Calculated properties

Task: estimate the PBEsol (partly with r2SCAN force constants) + T-matrix result for Hf incorporated on the Al sublattice (Hf_Al) in corundum (Al2O3) (charge +1) (remark: not checked against measurements; the defect's scattering is probably a little low; a weak resonance can come from the cell's size).
Answer: resonant phonon-scattering frequency 3.3 THz

Task: estimate the rev-vdW-DF2 result for the elementary step Ta(C2H5)Cl4* + * → TaCl4* + C2H5* on Al-terminated Al3Ta(110) (remark: this method puts whole depositions too far uphill; the program warned about an electronic state).
Answer: reaction energy (each species adsorbed separately) -0.88 eV